Calculated properties

1. near-interface Ge dangling-bond defect backed by one Ge and two Si at SiO₂ on relaxed Si₀.₅Ge₀.₅(001), 0.5 Å into the Si0.5Ge0.5 from interface 2, total charge 0, reaction: Ge-H → bare Ge + H on a nearby anion: r²SCAN (remark: one path at one site in one model; the end is hardly a minimum; only H's modes are counted, with one too many at the saddle; the same calculation in HSE06 missed its lab check) zero-point energy of the transition state minus that of the reactant state, with hydrogen -0.027 eV, zero-point energy correction to the forward activation energy, with deuterium -0.019 eV, zero-point vibrational energy correction to the reverse activation barrier, ordinary hydrogen (¹H) -0.047 eV, zero-point energy correction to the reverse barrier for deuterium -0.034 eV, reaction ZPE change, products minus reactants, with ¹H 0.021 eV, zero-point energy contribution to ΔE of reaction, with deuterium 0.015 eV
2. Ta4N5 (space group I4/m), Sb on N's site, the lowest of the inequivalent sites, rich limits set by the pure elements or spontaneous vacancies, ignoring other compounds: PBEsol on r2SCAN geometries (remark: not checked against measurements) heat of solution of bulk antimony at the Ta-rich limit 5.24 eV, heat of solution of bulk antimony at the N-rich limit 7.51 eV
3. amorphous In-Zn oxide (In:Zn = 5:1), In atom (bonded to 6 O; 3.60 Å from the defect) at an O vacancy (charge +2; the missing O was bonded to 3 In; nearest metals In at 2.3 Å, In at 2.5 Å, In at 3.2 Å, In at 3.6 Å and In at 3.7 Å): r²SCAN (remark: not checked against measurements; a learned potential made the glass; includes a lasting rearrangement of the glass; without the cell's charged background, about 0.2 eV higher per unit of positive charge; with the core hole its sign may differ) initial-state In 1s core-level binding energy shift relative to the In average in the defect-free film -0.17 eV, In 1s binding energy shift without final-state effects, relative to the same atom in the absence of the defect 0.06 eV
4. β-Si3N4 (space group P63/m), B on Si's site next to Ge on Si's site, charge 0, spin 1/2, about Cs symmetry, nucleus: N with 3 Si at 1.74 to 1.75 Å, 2.81 Å from the atom with the most spin, mean of 2 alike: PBEsol on HSE06 geometries isotropic hyperfine parameter A_iso of ¹⁴N 3.69 MHz, ¹⁴N anisotropic hyperfine constant b (A∥ = a + 2b) 4.70 MHz, ¹⁴N NQCC -1.39 MHz, site spin magnetisation (Voronoi-cell integration) 0.089 electrons